First-principles data

| crystal | system | functional | remark | result |
|---|---|---|---|---|
| clean W(110) | surface W atom (bonded to H and 10 W, and to 2 C of the adsorbate; 0.1 Å above the adsorbate-free surface's top heavy atom) beside reacted acetic acid (split into C2H4O (on W) and O (on W)), coverage 0.88 per nm² | r2SCAN ΔSCF on r2SCAN+rVV10 geometries | its lab check passed, but had no case like this; other products may be lower | W 4f7/2 core-level binding energy relative to E_F (calibrated against one experimental peak) 31.25 eV; binding energy offset of the tungsten 4f7/2 photoemission peak from the substrate's own peak -0.14 eV; initial-state contribution to the W 4f7/2 core-level shift relative to the substrate peak 0.02 eV; screening component of the substrate-referenced tungsten 4f7/2 binding-energy shift -0.16 eV |
| monoclinic HfO2(010) between W(110) electrodes | W atom (bonded to 1 O at 2.02 Å and 9 W at 2.59 to 3.29 Å; in the electrode's outer plane) in a stack | PBEsol ΔSCF on r2SCAN geometries | atoms' shifts narrowly missed their lab check; one small model of the interface | W 4f7/2 core-level binding energy referenced to E_F and calibrated against one experimental peak 31.41 eV; shift in W 4f binding energy from its average over the electrode's interior tungsten atoms 0.31 eV; tungsten 4f binding energy shift excluding final-state screening, measured from the average line inside the electrode 0.45 eV; final-state term of ΔE_B(W 4f) relative to the mean E_B in the electrode interior -0.14 eV |
| Mo(110), with half a layer of O in threefold hollows (2×1) | W atom (in C5O5W; bonded to 5 C, and to O of the surface) of reacted W(CO)6 (split into C5O5W (on Mo and O) and CO (on Mo)), coverage 0.89 per nm² | PBEsol ΔSCF on r2SCAN+rVV10 geometries | its lab check passed, but had no case like this; its calibration, in a metal, may not carry over; other products may be lower; less sure for a transition metal in a compound | W 4f7/2 core-level binding energy relative to E_F (calibrated against one experimental peak) 31.45 eV |
| orthorhombic Hf0.5Zr0.5O2 capacitor with W(001) electrodes and 6.0 excess oxygen atoms per nm² | W atom (bonded to 2 O at 1.98 to 2.13 Å and 7 W at 2.70 to 3.27 Å; in the electrode's outer plane that the polarization points away from) in a stack | PBEsol ΔSCF on r2SCAN geometries | atoms' shifts narrowly missed their lab check; one small model of the interface; the stack has a lower, rebuilt form | W 4f7/2 core-level binding energy referenced to E_F and calibrated against one experimental peak 31.64 eV; shift in W 4f binding energy from its average over the electrode's interior tungsten atoms 0.59 eV; tungsten 4f binding energy shift excluding final-state screening, measured from the average line inside the electrode 0.74 eV; final-state term of ΔE_B(W 4f) relative to the mean E_B in the electrode interior -0.15 eV |
| amorphous HfO2 on monolayer WSe2 | mean line of the regular W atoms inside the monolayer WSe2 in a stack | HSE06 ΔSCF on HSE06+D3(BJ) geometries | one small model of the interface | core-level W 4f7/2 binding energy (from the valence band maximum of monolayer WSe2, calibrated to one measured line) 31.66 eV |
| adsorbate-free (111) surface of CoSi2 with Si/Co/Si as its top three atomic layers | W atom (in Cl2W; bonded to 2 Cl, and to 4 Si and 3 Co of the surface) of reacted WCl5 (split into Cl2W (on Co and Si), 2 × Cl (on Si) and Cl (on Co and Si)), coverage 0.91 per nm² | PBEsol ΔSCF on r2SCAN+rVV10 geometries | its lab check passed, but had no case like this; its calibration, in a metal, may not carry over; other products may be lower; less sure for a transition metal in a compound | W 4f7/2 core-level binding energy relative to E_F (calibrated against one experimental peak) 31.38 eV |